When tetragonal Cd$_3$Sn$_2$SeTe$_4$ [I4mm] is calculated with HSE, the formation enthalpy is -0.4 eV/atom. We ran r²SCAN on Ca3AsBr3 [Pm-3m] and found that its formation enthalpy is -2.1 eV/atom. We ran GGA-PBEsol on Ti2InC [R3m] and found that its formation enthalpy is -0.7 eV/atom. We ran r²SCAN on BaSrMgAs2 [Cmc21] and found that its formation enthalpy is -1.3 eV/atom. When triclinic CdScAlSe$_3$Te [P1] is calculated with GGA-PBEsol, the formation enthalpy is -0.8 eV/atom. When rhombohedral Ti$_2$PtAl$_3$ [R$\bar{3}$m] is calculated with r²SCAN, the formation enthalpy is -0.7 eV/atom. When cubic HfSi$_7$ [Fm$\bar{3}$m] is calculated with r2SCAN+SOC, the formation enthalpy is 0.4 eV/atom. We ran HSE on hexagonal Ca$_3$IrAl$_3$Si$_2$ [P$\bar{6}$2m] (remark: doubtful: it includes the strain energy of another functional's geometry) and found that its formation enthalpy is -0.6 eV/atom.